Simulation summary

MgCd3Ga5 (Fmm2)
functional: WC
remark: doubtful: it includes the strain energy of another functional's geometry
energy of mixing from MgCd8 and MgGa8 in the I4/mmm structure: 26.47 meV/atom